A Zn-for-Ti substitution in anatase (titanium(IV) oxide) (charge state -2) was studied in r2SCAN (remark: such values missed their lab check), where its initial-state O 1s core-level shift (CLS) in binding energy vs. pristine bulk, mean over 4 atoms 2.0 Å from the defect centre equals -0.34 eV, its initial-state O 1s core-level shift (CLS) in binding energy vs. pristine bulk, mean over 2 atoms 2.2 Å from the defect centre equals -0.48 eV and its O 1s E$_{B}$(defective) − E$_{B}$(pristine) in the initial-state picture for an atom 3.9 Å from the defect centre equals -0.14 eV.
Within r2SCAN, the C-Hf pair (C$_\text{Si}$–Hf$_\text{Si}$) in alpha-quartz silicon(IV) oxide (P3$_{2}$21) (charge state 0) (remark: such values missed their lab check) is found to have an O 1s E$_{B}$(defective) − E$_{B}$(pristine) in the initial-state picture for an atom 4.1 Å from the defect centre of 0.10 eV and a Si 2p E$_{B}$(defective) − E$_{B}$(pristine) in the initial-state picture for an atom 4.7 Å from the defect centre of -0.16 eV.
F on O's site next to N on O's site in HfZrO4 (Pc) (polar orthorhombic phase, Hf and Zr in alternate (001) planes, charge 0, on the O site with 2 Zr at 2.04 to 2.16 Å and 1 Hf at 2.13 Å and the O site with 2 Hf at 2.12 to 2.24 Å and 2 Zr at 2.15 to 2.26 Å) was studied in r2SCAN (remark: such values missed their lab check), where its O 1s E$_{B}$(defective) − E$_{B}$(pristine) in the initial-state picture for an atom 2.4 Å from the defect centre equals 0.00 eV, its initial-state O 1s core-level shift (CLS) in binding energy vs. pristine bulk, mean over 2 atoms 2.7 Å from the defect centre equals -0.01 eV, its O 1s E$_{B}$(defective) − E$_{B}$(pristine) in the initial-state picture for an atom 2.9 Å from the defect centre equals -0.04 eV, its initial-state ΔE$_{B}$(O 1s), defective minus perfect crystal, for a single atom 3.1 Å from the defect centre (lower signed value of 2 site types there) equals -0.01 eV, its initial-state O 1s core-level shift (CLS, binding-energy scale) from pristine bulk for one atom in the shell 3.1 Å from the defect center, higher in value of the shell's 2 site classes equals 0.07 eV and its O 1s E$_{B}$(defective) − E$_{B}$(pristine) in the initial-state picture for an atom 3.2 Å from the defect centre equals 0.01 eV.
As on O's site in monoclinic ZrO2 (P21/c) (charge -1, on the O site with 3 Zr at 2.05 to 2.16 Å) was studied in r2SCAN (remark: such values missed their lab check), where its O 1s E$_{B}$(defective) − E$_{B}$(pristine) in the initial-state picture for an atom 3.1 Å from the defect centre equals -0.14 eV, its initial-state ΔE$_{B}$(O 1s), defective minus perfect crystal, for a single atom 3.2 Å from the defect centre (lower signed value of 2 site types there) equals -0.11 eV, its initial-state O 1s core-level shift (CLS, binding-energy scale) from pristine bulk for one atom in the shell 3.2 Å from the defect center, higher in value of the shell's 2 site classes equals -0.04 eV and its O 1s E$_{B}$(defective) − E$_{B}$(pristine) in the initial-state picture for an atom 4.8 Å from the defect centre equals -0.29 eV.
The vacancy-H pair (V$_\text{O}$–H$_\text{i}$) in α-quartz germanium(IV) oxide (charge state +1) was studied in r2SCAN (remark: such values missed their lab check), where its O 1s E$_{B}$(defective) − E$_{B}$(pristine) in the initial-state picture for an atom 3.7 Å from the defect centre equals 0.78 eV, its Ge 2p E$_{B}$(defective) − E$_{B}$(pristine) in the initial-state picture for an atom 3.8 Å from the defect centre equals 0.67 eV, its O 1s E$_{B}$(defective) − E$_{B}$(pristine) in the initial-state picture for an atom 3.9 Å from the defect centre equals 0.65 eV, its O 1s E$_{B}$(defective) − E$_{B}$(pristine) in the initial-state picture for an atom 4.2 Å from the defect centre equals 0.59 eV and its O 1s E$_{B}$(defective) − E$_{B}$(pristine) in the initial-state picture for an atom 4.4 Å from the defect centre equals 0.76 eV.
The Al-O pair (Al$_\text{Ga}$–O$_\text{i}$) in monoclinic indium gallium zinc oxide (InGaZnO$_{4}$) (P2/m) (q = 0 defect on the O lattice site whose nearest neighbours are 1 Ga (1.94 Å) and 3 In (2.21–2.23 Å), Ga/Zn row-ordered structure) was studied in r2SCAN (remark: such values missed their lab check), where its O 1s E$_{B}$(defective) − E$_{B}$(pristine) in the initial-state picture for an atom 0.9 Å from the defect centre equals 1.20 eV, its O 1s E$_{B}$(defective) − E$_{B}$(pristine) in the initial-state picture for an atom 1.8 Å from the defect centre equals 1.20 eV, its O 1s E$_{B}$(defective) − E$_{B}$(pristine) in the initial-state picture for an atom 1.9 Å from the defect centre equals -0.25 eV, its initial-state O 1s core-level shift (CLS) in binding energy vs. pristine bulk, mean over 2 atoms 2.1 Å from the defect centre equals -0.23 eV, its O 1s E$_{B}$(defective) − E$_{B}$(pristine) in the initial-state picture for an atom 2.8 Å from the defect centre equals 0.03 eV and its initial-state O 1s core-level shift (CLS) in binding energy vs. pristine bulk, mean over 2 atoms 3.4 Å from the defect centre equals -0.05 eV.
Within r2SCAN, the N-N pair (N$_\text{i}$–N$_\text{i}$) in baddeleyite-type hafnium(IV) oxide (q = +2, 3-fold coordinated O site, host O–Hf bond lengths 2.04–2.14 Å) (remark: such values missed their lab check) is found to have an O 1s E$_{B}$(defective) − E$_{B}$(pristine) in the initial-state picture for an atom 4.6 Å from the defect centre of 0.69 eV.
The Al-C pair (Al$_\text{In}$–C$_\text{O}$) in bixbyite diindium trioxide (Ia$\bar{3}$) (q = +2, 6-fold coordinated In site, host In–O bond lengths 2.13–2.23 Å) was studied in r2SCAN (remark: such values missed their lab check), where its initial-state O 1s core-level shift (CLS, binding-energy scale) from pristine bulk for one atom in the shell 3.5 Å from the defect center, higher in value of the shell's 2 site classes equals 0.80 eV, its O 1s E$_{B}$(defective) − E$_{B}$(pristine) in the initial-state picture for an atom 3.8 Å from the defect centre equals 0.90 eV and its O 1s E$_{B}$(defective) − E$_{B}$(pristine) in the initial-state picture for an atom 4.0 Å from the defect centre equals 0.65 eV.
A Ca-for-Ga substitution in monoclinic gallium sesquioxide (q = -1, 6-fold coordinated Ga site, host Ga–O bond lengths 1.94–2.07 Å) was studied in r2SCAN (remark: such values missed their lab check), where its initial-state ΔE$_{B}$(O 1s), defective minus perfect crystal, for a single atom 2.2 Å from the defect centre (lower signed value of 2 site types there) equals -1.20 eV, its initial-state O 1s core-level binding energy shift relative to the pristine crystal, averaged over 2 atoms at 2.2 Å from the defect center (higher value of 2 inequivalent site types at that distance) equals -1.12 eV, its initial-state ΔE$_{B}$(O 1s), defective minus perfect crystal, for a single atom 2.3 Å from the defect centre (lower signed value of 2 site types there) equals -0.89 eV, its initial-state O 1s core-level binding energy shift relative to the pristine crystal, averaged over 2 atoms at 2.3 Å from the defect center (higher value of 2 inequivalent site types at that distance) equals -0.82 eV and its O 1s E$_{B}$(defective) − E$_{B}$(pristine) in the initial-state picture for an atom 3.2 Å from the defect centre equals -0.09 eV.
The O vacancy in sapphire (aluminum(III) oxide) (charge state -2) was studied in r2SCAN (remark: such values missed their lab check), where its initial-state ΔE$_{B}$(O 1s), defective minus perfect crystal, for a single atom 2.6 Å from the defect centre (lower signed value of 2 site types there) equals -0.90 eV, its initial-state O 1s core-level shift (CLS, binding-energy scale) from pristine bulk for one atom in the shell 2.6 Å from the defect center, higher in value of the shell's 2 site classes equals -0.70 eV, its initial-state ΔE$_{B}$(O 1s) w.r.t. perfect crystal (one atom at r = 2.7 Å from defect center, 4th highest value of 4 site types at this r) equals -1.37 eV, its O 1s E$_{B}$(defective) − E$_{B}$(pristine), initial state only, single atom, 3rd highest value of 4 kinds of site at 2.7 Å from the defect centre equals -0.93 eV, its initial-state O 1s core-level binding energy shift relative to the pristine crystal for an atom 2.7 Å from the defect center (2nd highest value among 4 inequivalent site types at that distance) equals -0.83 eV and its initial-state O 1s ΔBE referenced to the defect-free host (1 atom, distance to defect center 2.7 Å, algebraic maximum over 4 nonequivalent sites at that distance) equals -0.60 eV.
The Cu-H pair (Cu$_\text{Zn}$–H$_\text{i}$) in B4 zinc monoxide (charge state 0) was studied in r2SCAN (remark: such values missed their lab check), where its O 1s E$_{B}$(defective) − E$_{B}$(pristine) in the initial-state picture for an atom 1.9 Å from the defect centre equals 1.17 eV, its initial-state ΔE$_{B}$(O 1s), defective minus perfect crystal, for a single atom 2.2 Å from the defect centre (lower signed value of 2 site types there) equals -0.44 eV, its initial-state O 1s core-level binding energy shift relative to the pristine crystal, averaged over 2 atoms at 2.2 Å from the defect center (higher value of 2 inequivalent site types at that distance) equals 0.03 eV, its O 1s E$_{B}$(defective) − E$_{B}$(pristine) in the initial-state picture for an atom 3.0 Å from the defect centre equals 0.11 eV, its O 1s E$_{B}$(defective) − E$_{B}$(pristine) in the initial-state picture for an atom 3.7 Å from the defect centre equals 0.11 eV and its O 1s E$_{B}$(defective) − E$_{B}$(pristine) in the initial-state picture for an atom 4.0 Å from the defect centre equals 0.03 eV.
Within r2SCAN, a Si-for-Al substitution in rhombohedral lanthanum aluminium oxide (R$\bar{3}$c) (charge state +1) (remark: such values missed their lab check) is found to have an initial-state O 1s core-level shift (CLS) in binding energy vs. pristine bulk, mean over 6 atoms 1.8 Å from the defect centre of 0.48 eV.